Calculations on the point defect Va(O)^{0} in antiperovskite Na3OCl (relative to the pure elements, supercell of 35 atoms) with DFT (r2SCAN) (remark: doubtful: it includes the strain energy of another functional's geometry) yield an E_f of 5.74 eV.
In experiments on AlN (P63mc), the ionisation energy is 9.5 eV (air-exposed epitaxial film, unchanged after sputter and anneal, synchrotron ARUPS). With PBE+rVV10L, we obtain for a (10-10)-oriented surface of wurtzite AlN [P6_3mc] (8.1 Å thick film) an IP of 5.68 eV.
Calculations on a (010)-oriented surface of Al1 Ga2 N3 [Imm2] (4.7 Å thick film) with DFT-PBE (remark: doubtful: it includes the strain energy of another functional's geometry) yield a γ_surf of 1.86 J/m².
With r2SCAN+SOC, we obtain for a (11-20)-oriented surface of B1 In2 P1 Sb2 [P3m1] (4.2 Å thick film) (remark: doubtful: it includes the strain energy of another functional's geometry) a γ_surf of 0.33 J/m².